Tl2AgNbSe4 (thallium silver niobium selenide) (Fddd) / r2SCAN+rVV10 / calculated E_gap 1.68 eV
La-Ni-Au compound La4Ni3Au (Pmm2) / r2SCAN / Im ε_inter at ħω = 0.5 eV 60 / Im ε_inter at ħω = 0.75 eV 32 / Im ε_inter at ħω = 1 eV 24 / Im ε_inter at ħω = 1.25 eV 22 / Im ε_inter at ħω = 1.5 eV 22 / Im ε_inter at ħω = 2 eV 20
Ga2SrAs2O7 (R32) / r2SCAN / shear modulus 21.8 GPa / Young's modulus (Y) 59.2 GPa / Poisson ratio (ν) 0.36 / density 4.18 g/cc / modulus of hydrostatic compression 66.1 GPa / universal anisotropy factor AU 2.0
ZrVP2O8 (C2/m) / HSE06 / calculated E_gap 2.39 eV